First-principles data

- Sn₅Pb₃Si₂ [Cm, no. 8]: r2SCAN ρ_calc 6.291 g/cm3, mean nearest-neighbour (NN) spacing 2.730 Å, lattice parameter a 15.09 Å, unit cell dimension b 4.531 Å, c 11.22 Å, conventional unit cell angle β 119.0 degrees
- Hf₂RuZn [Fm3̄m, no. 225]: r2SCAN ρ_calc 12.47 g/cm3, mean nearest-neighbour (NN) spacing 2.829 Å, lattice parameter a 6.533 Å, mean distance between the zinc site and the 8 closest atoms 2.829 Å
- RbAu₃Te₂ [P3̄m1, no. 164]: HSE06 ρ_calc 7.108 g/cm3, mean nearest-neighbour (NN) spacing 2.827 Å, mean distance between the tellurium site and the 3 closest atoms 2.613 Å
- Ge₃S₃SeTe₂ [P31m, no. 157]: r2SCAN+D3(BJ) ρ_calc 5.152 g/cm3, mean nearest-neighbour (NN) spacing 2.520 Å, lattice parameter a 6.165 Å, c 6.346 Å, mean distance between the germanium site and the 6 closest atoms 2.576 Å
- NaBiTe2 [R3m]: r2SCAN ρ_calc 5.987 g/cm3, mean nearest-neighbour (NN) spacing 3.190 Å, lattice parameter a 4.448 Å, c 23.66 Å, mean distance between the sodium site and the 6 closest atoms 3.326 Å
- SnCSi [P3m1, no. 156]: r2SCAN ρ_calc 4.982 g/cm3, mean nearest-neighbour (NN) spacing 2.117 Å, lattice parameter a 3.255 Å, c 11.54 Å, mean distance between the carbon site and the 4 closest atoms 2.072 Å
- WRh [Pmma, no. 51]: r2SCAN ρ_calc 16.29 g/cm3, mean nearest-neighbour (NN) spacing 2.706 Å, lattice parameter a 4.423 Å, unit cell dimension b 2.743 Å, c 4.820 Å, mean distance between the tungsten site and the 12 closest atoms 2.744 Å
- Y₂Ag₂SeS₃ [Cm, no. 8]: HSE06 ρ_calc 4.844 g/cm3, mean nearest-neighbour (NN) spacing 2.614 Å, lattice parameter a 15.38 Å, unit cell dimension b 4.051 Å, c 7.051 Å, conventional unit cell angle β 117.4 degrees
- Cd₄ZnS₃Te₂ [R3m, no. 160]: r2SCAN ρ_calc 5.170 g/cm3, mean nearest-neighbour (NN) spacing 2.563 Å, lattice parameter a 4.269 Å, c 52.91 Å, mean distance between the zinc site and the 4 closest atoms 2.481 Å
- NaCuHgSnS₄ [I4̄, no. 82]: r2SCAN ρ_calc 4.647 g/cm3, mean nearest-neighbour (NN) spacing 2.401 Å, lattice parameter a 5.794 Å, c 11.37 Å, mean distance between the sodium site and the 4 closest atoms 2.672 Å
- Ba₅Sb₂OTe [P4/mmm, no. 123]: HSE06 ρ_calc 5.139 g/cm3, mean nearest-neighbour (NN) spacing 3.143 Å, lattice parameter a 5.207 Å, c 12.80 Å, mean distance between the tellurium site and the 2 closest atoms 3.349 Å
- Li₆NO₅I [F4̄3m, no. 216]: r2SCAN ρ_calc 3.100 g/cm3, mean nearest-neighbour (NN) spacing 1.771 Å, lattice parameter a 8.255 Å, mean distance between the nitrogen site and the 4 closest atoms 1.388 Å
- AuZrAsO5 [C2/c]: r2SCAN ρ_calc 6.192 g/cm3, mean nearest-neighbour (NN) spacing 1.828 Å, lattice parameter a 7.749 Å, unit cell dimension b 8.649 Å, c 8.019 Å, conventional unit cell angle β 117.8 degrees
- bixbyite Al2O3 [Ia-3]: r2SCAN ρ_calc 3.861 g/cm3, mean nearest-neighbour (NN) spacing 1.857 Å, lattice parameter a 8.886 Å, mean distance between the aluminum site and the 6 closest atoms 1.916 Å [experiment: Al2O3 (corundum, R-3c): density = 3.98 g/cm³]
- Ta₂TiVN₄ [P4mm, no. 99]: r2SCAN ρ_calc 10.75 g/cm3, mean nearest-neighbour (NN) spacing 2.105 Å, lattice parameter a 3.008 Å, c 8.825 Å, mean distance between the titanium site and the 6 closest atoms 2.151 Å
- LaAuS2O [P21]: r2SCAN ρ_calc 5.992 g/cm3, mean nearest-neighbour (NN) spacing 2.220 Å, lattice parameter a 5.168 Å, unit cell dimension b 7.476 Å, c 6.286 Å, conventional unit cell angle β 108.3 degrees